Computed values

SiH3* ⟶ SiH2* + H* at the Si-terminated (011) facet of PtSi (lattice constants b < a < c) by RPBE//rev-vdW-DF2 (remark: not checked against measurements) => reaction energy (each species adsorbed separately) -0.11 eV
O interstitial in amorphous In2O3, site where the 0 charge state forms a peroxide anion, one O coordinated to three In at 2.23, 2.31 and 2.49 Å, the other to two In at 2.16 and 2.43 Å by DD-PBE0 (remark: a learned potential made the glass; not checked against measurements, and a related check on crystals missed; a single hole may be bound too weakly; one site in one model) => effective correlation energy U -0.66 eV